We ran HSE06 on KNbO3 (Amm2) (+1.5% shear strain between [001] and [100]) and found that its mean nearest-neighbor separation is 2.047 angstrom, its shortest Nb nearest-neighbour distance is 1.855 angstrom and its longest Nb–X distance (X = first-shell neighbor) is 2.204 angstrom.